formula; symmetry; case; functional; remark; result
H_i defect in amorphous In-Ti oxide, cation ratio In:Ti = 5:1; -; -; r2SCAN meta-GGA; "a learned potential made the glass; not checked against measurements"; SD over sites of the lowest one-hop proton transfer barrier to another O, charge state +1 0.31 eV
Nd/Ta co-substituted anatase TiO2 with 1 Nd and 1 Ta on the Ti sublattice per 16 f.u.; -; lowest-energy configuration found, zero stress; DFT (PBEsol); "the same calculation in r2SCAN+rVV10 missed its lab check; the rutile cell is partly reconstructed; the rutile cell can't hold a distortion that may lower it; these methods wrongly put other TiO2 phases below rutile"; ΔE vs. rutile -53.1 meV per formula unit
Sb2Te3; -; recoiling Te atom, tetradymite-type (R-3m), 3-fold Sb coordination of the PKA, 140 atoms, 0 K, r2SCAN+rVV10 lattice constants, PKA direction [0.93 -1 0.07 0.06] in four-index hexagonal notation, 19° from the nearest PKA→neighbour bond vector, passing 1.0 Å from the Sb atom 2.8 Å along its path, one run with E_PKA = 18.8 eV; r2SCAN molecular dynamics; -; "recoil atom kinetic energy after 7.22 fs 18.42 eV; recoil atom kinetic energy after 11.51 fs 17.56 eV; recoil atom kinetic energy after 15.92 fs 15.78 eV; recoil atom kinetic energy after 23.21 fs 10.54 eV; recoil atom kinetic energy after 36.42 fs 4.36 eV; recoil atom kinetic energy after 54.32 fs 3.88 eV"
ordered Hf0.5Zr0.5O2; Pc, No. 7; Y_{Zr}-v_{O}, 1Hf+2Zr-coordinated O site (mean 2.11 Å), net spin polarization 1 μB in the -2 charge state and 0 μB in the -3 charge state; DD-r2SCAN; "one charge is never the lowest (negative U); the pair isn't bound at some charges"; "configuration-coordinate difference ΔQ between the q = -2 and q = -3 equilibrium geometries 4.12 amu^½ Å; maximum atomic displacement between charge states -2 and -3 0.37 angstrom"
polar orthorhombic (Pca21) Hf0.5Zr0.5O2 with Ag on 6.25% of the cation sites and compensating vacancies on 4.69% of the O sites; -; stress-free, one quasi-random Hf15Zr15Ag2O61 cell; HSE06 hybrid DFT; not checked against measurements; theoretical E_g (counting any defect levels) 4.0 eV
Si–C bond oxidation by H2O2 in aqueous solution for the Si(OSiH3)2(OH)-CH3 cluster model of low-k organosilicate glass; -; explicit solvation by 3 extra waters, 1 molar etchant, oxidation in more than one elementary step; ωB97M-V/C-PCM//B3LYP-D4; "this method missed its lab check; the change with temperature is unreliable; probably too high, as this functional overestimates saddles with a long O-O bond"; per-bond log10 TST rate (rate in s⁻¹) for 1 M etchant at T = 80 °C -14.9
bilayer of GaSe-type GaInS2 (S-In-Ga-S from the bottom) on HfSe2 sliding from AbC AbbA to AbC BccB stacking; -; atomic planes listed from the bottom, A/B/C for anions, layers strained to share one in-plane unit cell; r2SCAN+rVV10; not checked against measurements; "interlayer binding energy (in AbC AbbA stacking) 16.36 meV/Å²; energy barrier to sliding out of AbC AbbA stacking 19.19 meV per unit cell; sliding barrier per area out of AbC AbbA stacking 1.594 meV Å⁻²; interlayer sliding barrier for sliding away from AbC BccB stacking 9.26 meV per unit cell"
the gas-phase silylation WBr5 + SiHCl3 → W(SiCl3)Br4 + HBr; -; -; ωB97X-D3(BJ); -; "d(W–Si) of the new bond in the first product 2.54 angstrom; BO_Mayer(W–Si) of the new bond in product 1 0.87; Hirshfeld charge of W in the first product 0.31 e; newly formed H–Br bond distance in product 2 1.42 angstrom; H-Br Mayer BO (bond formed, product 2) 0.99"
the reaction Mo((CH3)3CN)2Cl2* + B* → Mo((CH3)3CN)2Cl* + BCl* on Mo(110) precovered with 24.0 B per nm²; -; 1.75 nm² cell; rev-vdW-DF2; "this method missed its lab check on clean surfaces' barriers; an adsorbed state may be short-lived; the barrier may be far too high, as the path may not begin at the reactant's lowest pose; the search may have missed a lower arrangement of the layer"; activation barrier from reactants adsorbed at infinite separation 3.08 eV
non-crystalline In2O3; -; "In atom (bonded to 6 O; 2.75 Å from the defect) at interstitial H (charge +1; as a hydroxyl; nearest metals In at 2.4 Å, In at 2.7 Å, In at 2.8 Å, In at 2.9 Å and In at 3.7 Å)"; LAK on r2SCAN geometries; "such values missed their lab check, which had only other elements; a learned potential made the glass"; ¹¹⁵In quadrupole coupling C_Q (eQV_zz/h) 179 MHz
amorphous indium gallium zinc oxide with an atomic ratio of In:Ga:Zn = 10:1:1; -; "O atom (bonded to 2 In and 2 Zn; 2.75 Å from the defect) at interstitial H (charge -1; as H on metal; nearest metals Zn at 1.8 Å, In at 1.9 Å, In at 2.9 Å, In at 3.3 Å and In at 3.4 Å)"; HSE06 on r2SCAN geometries; "such values missed their lab check; a learned potential made the glass; the structure isn't a minimum in HSE06; usually not the lowest form at this charge"; ¹⁷O quadrupole coupling constant (C_Q) 2.73 MHz
La-doped InGaZnO4 (R3m, 6.25% of Ga sites, 7.7×10²⁰ cm⁻³); -; periodically doped crystal, Ga and Zn segregated by layer, neutral dopants, cell held at the pristine r2SCAN size and shape, no spin-orbit interaction; LAK on r2SCAN geometries; not checked against measurements; "theoretical band gap of the pristine host 1.978 eV; theoretical gap between occupied and unoccupied bands of the doped supercell at the sampled k-points 2.060 eV"
CoSi2; Fm-3m; B trapped at a vacancy of Si, B next to 4 Co and 3 Si; r2SCAN meta-GGA; -; "net Bader charge of boron -0.26 e; boron atomic volume V from Bader partitioning 9.2 Å³"
monoclinic HfO2; -; W_{Hf}-v_{O}, oxygen site having 3 hafnium neighbours, mean distance 2.08 Å, excess of spin-up over spin-down worth 2 μB at charge 0 and 3 μB at charge -1, charge 0 relaxed to a metastable form; HSE06 + one-dimensional multiphonon theory; such values missed their lab check badly, and real capture can be far faster; "direct NMP electron capture cross section, 300 K, charge state 0 6.2e-15 cm²; direct NMP electron capture cross section, 150 K, charge state 0 7.2e-15 cm²; direct NMP electron capture cross section, 450 K, charge state 0 5.9e-15 cm²; C_n (300 K, direct multiphonon capture, defect charge q = 0 before capture) 5.8e-08 cm³/s; activation energy of the electron capture cross-section near 300 K, charge state 0 0.00 eV"
YAl3N4; Cm, No. 8; Rh_{Al}, chemically ordered alloy, 2a site, 4 N neighbors, mean bond length 1.95 Å; HSE06 hybrid DFT; -; "d_NN(Rh–N) at q = -1 2.12 angstrom; displacement of Rh from the lattice site in charge state -1 0.10 angstrom; d_NN(Rh–N) at q = -2 2.13 angstrom; displacement of Rh from the lattice site in charge state -2 0.09 angstrom"
α-Al2O3; -; Li_{Al}, spin state with total moment 2 μB for defect charge +2 and 1 μB for defect charge +1; r2SCAN meta-GGA; "the spin is unsure; one charge would lose its carrier to a band"; "configuration-coordinate difference ΔQ between the q = +2 and q = +1 equilibrium geometries 0.85 amu^½ Å; maximum atomic displacement between charge states +2 and +1 0.09 angstrom"
adsorption of GeH4 on bare hexagonal La2O3(0001); -; non-dissociative adsorption, θ = 0.83 nm⁻²; rev-vdW-DF2//r2SCAN+rVV10; not checked against measurements; adsorption energy, negative when adsorption is favourable -0.24 eV
Si; -; Sn_{Si}-Ni_{i}, charge +1, spin 1/2, about Cs symmetry, nucleus: Si with 4 Si at 2.36 Å, 5.9 Å from the atom with the most spin, mean of 2 alike; r2SCAN on HSE06 geometries; sensitive to the k-mesh; Voronoi spin population of the atom 0.016 electrons
monoclinic ZrO2; -; Cl_{O}-F_{i}, charge +1, spin 1/2, on the O site with 3 Zr at a mean 2.09 Å, about C1 symmetry, nucleus: F with 3 Zr at 2.19 to 2.50 Å, 1 O at 2.40 Å and 1 Cl at 2.49 Å, part of the defect, 3.96 Å from the atom with the most spin; r2SCAN on HSE06 geometries; "this charge is never the stable one; in a test radical the isotropic part was over 25% off the all-electron value"; "isotropic part of the fluorine-19 hyperfine coupling 10.1 MHz; ¹⁹F axial hyperfine parameter (A∥ − a_iso)/2 14.8 MHz"
polar orthorhombic Hf0.5Zr0.5O2 (space group Pca2_1) with 12.5% of the cations replaced by La and 6.25% by Mo; -; zero pressure, single Hf13Zr13La4Mo2O64 SQS realization, uniform (no nucleation or domain walls) switching via Pbcm with through-plane O displacement past the cations; HSE06 on r2SCAN+rVV10 geometries; not checked against measurements; energy barrier to polarisation reversal, ΔE_b 187.8 meV per formula unit
tetragonal Hf0.5Zr0.5O2:Mg,Ta (P42/nmc, 6.25% Mg and 12.5% Ta relative to all cations); -; fully relaxed, single Hf13Zr13Ta4Mg2O64 SQS; r2SCAN meta-GGA; "not checked against measurements; the tetragonal cell is distorted, and is tetragonal only on average"; theoretical E_g (counting any defect levels) 4.1 eV
MgZnO2(Pmc21):Nb_Mg 6.25%, 1.3×10²¹ cm⁻³; -; periodically doped ordered alloy, neutral impurities, r2SCAN cell parameters from before doping, excluding SOC; HSE06 on r2SCAN geometries; this method missed its lab check; "m_opt,a of the pristine host under rigid-band electron doping to the same carrier concentration 0.480 m0; rigid-band optical effective mass of the undoped host along the b axis at the same electron density 0.496 m0; m*_opt ∥ c (undoped host, rigid bands, same n) 0.488 m0"
amorphous indium gallium zinc oxide with an atomic ratio of In:Ga:Zn = 1:4:1; -; "O atom (bonded to 3 Ga; 3.81 Å from the defect) at interstitial H (charge +1; as a hydroxyl; nearest metals Zn at 2.4 Å, Ga at 2.5 Å, Ga at 2.5 Å, In at 2.7 Å and In at 2.8 Å)"; HSE06 on r2SCAN geometries; "such values missed their lab check; a learned potential made the glass"; ¹⁷O quadrupole coupling constant (C_Q) -4.34 MHz
Nb; Im-3m, No. 229; migration of the Ir interstitial; r2SCAN meta-GGA; not checked against measurements; formation energy of the highest transition state for Ir migration, referenced to bulk Ir 1.75 eV
3C-SiC; F-43m, No. 216; Si_{i}, spin state with total moment 1 μB for defect charge +3 and 2 μB for defect charge +2; HSE06 hybrid DFT; "the spin is unsure; depends on the cell's size; such values missed their lab check"; photoluminescence linewidth at 0 K for recombination of a conduction-band electron with the defect in charge state +3 0.26 eV
amorphous In-Ga oxide (In:Ga = 2:1); -; O atom (neighbours In at 2.08 Å (which has 6 O), In at 2.11 Å (6 O), In at 2.14 Å (5 O), In at 2.32 Å (6 O)), defect-free, quenched sample 2, 1 eV broadening, energy scale calibrated to ZnO's measured peak; r2SCAN with half a core hole; "not checked against measurements; a learned potential made the glass"; "peak absorption cross section at the oxygen K edge (1st peak out of 3) 0.98 Mb; O K-edge absorption cross section at the 2nd of 3 peaks 0.78 Mb; oxygen K-edge X-ray absorption cross section at peak 3 of 3 1.09 Mb"
adsorbate-free Ge(100) with tilted dimers in a p(2×2) arrangement; -; "band of the Hf-N stretch of N bonded to two C and Hf (mixed with the rock of CH3 bonded to N; symmetric N-C stretch of CH3 bonded to N; one mode per cell) at the reacting site after the step Hf(NMe2)4 → Hf(NMe2)3* + NMe2*, simulation cell of 1.3 nm²"; DFT (PBEsol); "another conformer than in r2SCAN+rVV10; the product may have lower forms"; average interatomic distance in the bonds that stretch 1.997 angstrom
N on O's site in amorphous Ga-Zn oxide (Ga:Zn = 1:1); -; at an O site originally bonded to Ga at 1.85 Å, Ga at 1.89 Å, Zn at 2.12 Å, Zn at 2.25 Å; HISS; "a learned potential made the glass; not checked against measurements, and a related check on crystals missed; a single hole may be bound too weakly; one site in one model"; "transition level ε(+1/0) measured down from the CBM 2.36 eV; transition level ε(0/−1) measured down from the CBM 1.72 eV; transition level ε(+1/0) measured from the VBM 1.40 eV; transition level ε(0/−1) measured from the VBM 2.03 eV"
Al; Fm-3m, No. 225; randomly placed F atoms on Al sites, N_defects/N_sites = 12.0/100, static ions, directional average; LDA + Kubo-Greenwood on PBEsol geometries; the lattice partly rebuilt itself on relaxing; "residual resistivity ρ_0 39.1 μΩ cm; specific residual resistivity of the defects ρ_0/c 3.3 μΩ cm per % of sites"
TiSi2(001) (Strukturbericht C54, clean surface); -; "C atom (bonded to H, O and 2 C; one of 4 alike) of intact adsorbed Ti(OiPr)4, surface coverage 0.64 nm⁻²"; PBEsol ΔSCF on r2SCAN+rVV10 geometries; "its lab check passed, but had no case like this; the thin slab distorts; the surface is metastable, as it has a lower form"; C 1s BE (vs. E_F, one-point calibration to experiment) 286.41 eV
the gas-phase dissociative electron attachment e⁻ + BMe2(hfac) → BMe2⁻ + hfac; -; hfac: hexafluoroacetylacetonato; B2GP-PLYP-D3(BJ)//ωB97X-D3(BJ); not checked against measurements; thermochemical onset at 0 K 5.76 eV
polar orthorhombic (Pca21) Hf0.5Zr0.5O2 with Ce on 12.5% of the cation sites; -; ε = -2% (biaxial), (111) film, Hf14Zr14Ce4O64 SQS supercell, uniform P reversal along the tetragonal-mediated path; r2SCAN+rVV10; -; "V‡ per cation site 34.02 Å³; theoretical E_g (at the transition state) 2.5 eV"